Simulation summary

| Crystal | Space group | System | Theory | Result |
|---|---|---|---|---|
| tetragonal GaAl₂BN₄ | I-4, #82 | Zn incorporated on the Ga sublattice, 1 in 5 | DFT (r2SCAN) | lattice parameter along the a axis 4.218 angstrom; c-axis length 8.439 angstrom; mean dopant-site bond length (CN = 4) 1.985 angstrom; relative change in volume per atom 0.187 % |
| tetragonal TaVMo (100) | P4/nmm, #129 | 4.7 Å film | r2SCAN+SOC | specific surface energy 3.10 J m-2 |
| hexagonal aluminum monoselenide | P6₃mc, #186 | two-dimensional structure, 1 layer | rev-vdW-DF2 | electron affinity χ 4.01 eV |
| rhombohedral PbSnS₂ | R-3m, #166 | neutral Sn vacancy defect, 32-atom cell, from the pure elements | r2SCAN+rVV10 | defect formation energy 0.81 eV |